DFT results

D019 Fe3Sn (P63/mmc) (+1.8% shear strain between [11-20] and [0001]) was studied in DFT-PBEsol (remark: without LO-TO splitting), where its highest zone-center phonon equals 272 cm⁻¹.
CdHfN2 (I41/amd) was studied in PET-OMat-S (machine-learned potential) (remark: without LO-TO splitting), where its highest zone-center phonon equals 519 cm⁻¹.
CsK$_2$RbAu$_2$P$_2$ (Pm) was studied in DFT-HSE06 (remark: without LO-TO splitting), where its highest zone-center phonon equals 305 cm⁻¹.
Within DFT-r2SCAN, Pt$_4$Pd$_6$LiNi (I4/mmm) (remark: without LO-TO splitting) is found to have a highest zone-center phonon of 432 cm⁻¹.
ZrSHCl (R3m) (ε = +2.4% along [1-100], all other strain components zero) was studied in PET-OMat-S+D3(BJ) (machine-learned potential) (remark: without LO-TO splitting), where its highest zone-center phonon equals 1318 cm⁻¹.
Cs$_2$LaBiS$_4$ (P2/m) (at the lattice parameters of Rb$_2$LaBiS$_4$) was studied in DFT-PBEsol (remark: without LO-TO splitting), where its highest zone-center phonon equals 265 cm⁻¹.
Within DFT-PBEsol, CaHSCl (P6$_3$mc) (remark: without LO-TO splitting) is found to have a highest zone-center phonon of 2629 cm⁻¹.
Within PET-OMAD-S (machine-learned potential), KIrS2 (R3m) (remark: without LO-TO splitting) is found to have a highest zone-center phonon of 343 cm⁻¹.
Sc3Hf2AlRh6 (Immm) (-3.6% biaxial strain in the (010) plane, other dimensions held) was studied in DFT-PBEsol (remark: without LO-TO splitting), where its highest zone-center phonon equals 319 cm⁻¹.
Within MACE-MPA-0 (machine-learned potential), Ti$_3$Mg$_2$ (R-3m) (remark: without LO-TO splitting) is found to have a highest zone-center phonon of 276 cm⁻¹.
iridium monosilicide (P4/nmm) was studied in PET-OMat-S (machine-learned potential) (remark: without LO-TO splitting), where its highest zone-center phonon equals 374 cm⁻¹.
Within PET-OMat-S (machine-learned potential), Ga$_5$AlPN$_5$ (P3m1) (remark: without LO-TO splitting) is found to have a highest zone-center phonon of 740 cm⁻¹.